DFT results

An In atom (bonded to 6 O; to 5 O without the defect; 3.55 Å from the defect) at an O vacancy (charge +2; the missing O was bonded to 2 In and 1 Zn; nearest metals In at 2.2 Å, Ga at 2.4 Å, Zn at 2.7 Å, Ga at 3.0 Å and In at 3.0 Å) in amorphous InGaZnO₄ (a-InGaZnO₄) was studied in LAK on r2SCAN geometries (remark: such values missed their lab check, which had only other elements; a learned potential made the glass), where its ¹¹⁵In NQCC (C_Q) equals -154 MHz.